Computed values

* hexagonal ZrNi2Cu3 (space group P6/mmm): r2SCAN+rVV10 DOS near E_F (about ±0.2 eV) 0.503 states/eV per atom
* La3In2 (space group Immm): LDA DOS near E_F (about ±0.2 eV) 0.978 states/eV per atom
* cubic NiLi7 (space group Fm-3m): HISS (remark: doubtful: a missing or small moment may come from starting with too little spin, or none) DOS near E_F (about ±0.2 eV) 0.362 states/eV per atom
* cubic FeGa (space group Pm-3m), in the FeAl lattice: PBEsol+SOC DOS near E_F (about ±0.2 eV) 1.149 states/eV per atom, largest single-site spin moment (m_max) 0.711 Bohr magnetons, maximum absolute site-resolved orbital moment m_orb 0.038 Bohr magnetons
* CuAg4Sn (space group C2/m): BEEF-vdW DOS near E_F (about ±0.2 eV) 0.281 states/eV per atom
* monoclinic Ti4CO (space group P2/m): HSE DOS near E_F (about ±0.2 eV) 0.500 states/eV per atom
* tetragonal MgScZr (space group P4/nmm): LDA DOS near E_F (about ±0.2 eV) 0.935 states/eV per atom
* Y4PNS2 (space group P2/m): HISS DOS near E_F (about ±0.2 eV) 0.241 states/eV per atom
* AgSbTe2 (space group R-3m): r²SCAN DOS near E_F (about ±0.2 eV) 0.202 states/eV per atom, avg. Fermi velocity v_F 6.027 10⁵ m/s
* tetragonal Nb3Au2 (space group I4/mmm), (001) biaxial strain, ε = +2.4%: mBEEF DOS near E_F (about ±0.2 eV) 0.626 states/eV per atom, energy relative to the unstrained structure 17.08 meV/atom, average in-plane stress (tensile positive) 6.688 GPa
* rhombohedral Sn5SiC2 (space group R3m): HSE DOS near E_F (about ±0.2 eV) 0.171 states/eV per atom
* cubic La6LuScO2 (space group Fm-3m), (001) biaxial strain, ε = -1%: r2SCAN+D3(BJ) DOS near E_F (about ±0.2 eV) 0.808 states/eV per atom, energy relative to the unstrained structure 1.800 meV/atom, average in-plane stress (tensile positive) -1.067 GPa
* rhombohedral NiAg (space group R-3m): GGA-PBEsol DOS near E_F (about ±0.2 eV) 1.136 states/eV per atom, avg. Fermi velocity v_F 2.612 10⁵ m/s, spin polarisation of the electronic states near the Fermi level -67.33 %, G_H 50.71 GPa, Young's modulus E in the Hill approximation 137.1 GPa, C11 250.0 GPa
* BePb2SSe2 (space group P-3m1): HSE DOS near E_F (about ±0.2 eV) 0.027 states/eV per atom
* Au3Ag (space group I4/mmm): GGA-PBEsol DOS near E_F (about ±0.2 eV) 0.273 states/eV per atom, avg. Fermi velocity v_F 12.22 10⁵ m/s, direction-averaged Drude plasma frequency 8.236 eV, intraband plasma energy for polarisation parallel to the basal plane 8.140 eV, intraband plasma frequency ω_p (E ∥ c) 8.425 eV, (ρλ)_avg over directions 9.208 10⁻¹⁶ Ω m²
* tetragonal Ba2Al4Si3Ge (space group P-4m2): PBEsol+D3 DOS near E_F (about ±0.2 eV) 0.362 states/eV per atom